Simulation summary

gas-phase dissociative electron attachment e⁻ + SbMe2(OiPr) → SbMe(OiPr) + CH3⁻ by r2SCAN-D4//ωB97X-D3(BJ) (remark: not checked against measurements) -> thermochemical onset at 0 K 2.41 eV
gas-phase ion-pair formation e⁻ + AlBr3(PMe3) → AlBr3⁻ + PMe3⁺ + e⁻ by CCSD(T)//ωB97X-D3(BJ) (remark: not checked against measurements) -> thermochemical onset at 0 K 7.91 eV
gas-phase ion-pair formation e⁻ + Rh(NH2)(chd) → Rh(chd)⁺ + NH2⁻ + e⁻, chd: 1,3-cyclohexadiene by CCSD(T)//ωB97X-D3(BJ) (remark: not checked against measurements; some of this molecule's thresholds have a large triples correction) -> thermochemical onset at 0 K 8.75 eV
gas-phase dissociative ionization e⁻ + NiH(iPr-amd) → NiH + iPr-amd⁺ (rearranged) + 2 e⁻, iPr-amd: N,N'-diisopropylacetamidinato by ωB97M-V//ωB97X-D3(BJ) (remark: not checked against measurements) -> thermochemical onset at 0 K 8.46 eV
gas-phase DEA reaction WClBr4 + e⁻ → WClBr3 + Br⁻ by CCSD(T)//ωB97X-D3(BJ) (remark: not checked against measurements; some of this molecule's thresholds have a large triples correction) -> thermochemical onset at 0 K -1.24 eV
gas-phase ion-pair formation e⁻ + BCl2(hmds) → BCl(hmds)⁺ + Cl⁻ + e⁻, hmds: bis(trimethylsilyl)amido by r2SCAN-D4//ωB97X-D3(BJ) (remark: not checked against measurements) -> thermochemical onset at 0 K 6.68 eV
gas-phase ion-pair formation e⁻ + Sb(NEtMe)2(OH) → Sb(NEtMe)2⁺ + OH⁻ + e⁻ by B2GP-PLYP-D3(BJ)//ωB97X-D3(BJ) (remark: not checked against measurements) -> thermochemical onset at 0 K 7.67 eV
dissociative electron attachment to gas-phase C2F5CH=CH2 giving H⁻ + CF3CF2CHCH, parent molecule: 3,3,4,4,4-pentafluoro-1-butene by CCSD(T)//ωB97X-D3(BJ) (remark: not checked against measurements) -> thermochemical onset at 0 K 4.07 eV